Simulation summary

TiRu2GeO8 (Immm) was studied in PBEsol, where its density of states N(E) averaged over approximately EF ± 0.4 eV equals 0.562 states/eV per atom and its maximum atom-resolved spin moment equals 0.001 μ_B.
ZrTa2Nb3N6 (Amm2) was studied in LAK, where its density of states N(E) averaged over approximately EF ± 0.4 eV equals 0.280 states/eV per atom.
Within PBE, the Li-La-Al compound Li2LaAl (Fm-3m) is found to have a density of states N(E) averaged over approximately EF ± 0.4 eV of 0.426 states/eV per atom.
Within PBE+D3(BJ), neutral interstitial F in germanium (Ge) (32 atoms/cell) is found to have a density of states N(E) averaged over approximately EF ± 0.4 eV of 0.114 states/eV per atom.
P substituting for N (next to 6 Ti) in Ti3Nb2N5 (I4/mmm) (10% P) was studied in LDA, where its density of states N(E) averaged over approximately EF ± 0.4 eV equals 0.445 states/eV per atom.
A neutral S vacancy (next to 3 Nb) in NbWS4 (P-6m2) (24-atom cell) was studied in vdW-DF-cx, where its density of states N(E) averaged over approximately EF ± 0.4 eV equals 0.289 states/eV per atom.
Within LDA, neutral interstitial H in magnesium manganese boride Mg2MnB6 (C2/m) (27 atoms/cell) is found to have a density of states N(E) averaged over approximately EF ± 0.4 eV of 0.285 states/eV per atom, a spin polarisation near the Fermi level of 6.55 %, a total spin moment ms of the cell of 7.767 μ_B and a maximum atom-resolved spin moment of 2.778 μ_B.
Within WC, Li3GdAg4 (Im-3m) (remark: doubtful) is found to have a density of states N(E) averaged over approximately EF ± 0.4 eV of 0.754 states/eV per atom.